DFT (r2SCAN) predicts that La$_2$NiGa$_{10}$ [#139] (+3% biaxial strain in the (100) plane) has a calculated bandgap energy of 0.0 eV.
WC gives AuAg [#141] (started as I41/amd) a calculated bandgap energy of 0.0 eV.
vdW-DF-cx gives Sr$_4$AuCu$_3$ [#25] a calculated bandgap energy of 0.0 eV.
DFT (PBEsol) gives BaCr$_2$GaO$_8$ [#147] (spins ferromagnetic) a calculated bandgap energy of 0.0 eV.
hybrid DFT (HSE06) predicts that Sn2Te3 [R-3m] (+3.6% biaxial strain in the (0001) plane) has a calculated bandgap energy of 0.0 eV.
DFT (r2SCAN) gives ordered GaP$_{0.75}$As$_{0.25}$ [#121] a calculated bandgap energy of 1.7 eV. When GaP0.75As0.25 (alloy, F-43m) is measured, the band gap is 2.12 eV (300 K, indirect, single-crystal epitaxial film, optical measurement).
M06-SX gives ordered Sn$_{0.25}$Si$_{0.25}$Ge$_{0.5}$ [#38] a calculated bandgap energy of 0.5 eV.
SCAN gives BeCd5S4Te2 [P3m1] (remark: doubtful: the gap is so narrow that the bands may be crossed or inverted) a calculated bandgap energy of 0.1 eV.
TM gives scheelite LuNbO4 [I41/a] (+2.4% biaxial strain in the (001) plane) a calculated bandgap energy of 3.9 eV.
hybrid DFT (HSE06) gives V$_3$GaC [#221] (on the lattice of Ti3GaC) a calculated bandgap energy of 0.0 eV.
hybrid DFT (HSE06) gives PbCdSn$_4$Te$_6$ [#10] (at 6 GPa) a calculated bandgap energy of 0.0 eV.
hybrid DFT (HSE06) gives Ge$_2$MnSe$_4$ [#12] (spins parallel) a calculated bandgap energy of 0.0 eV.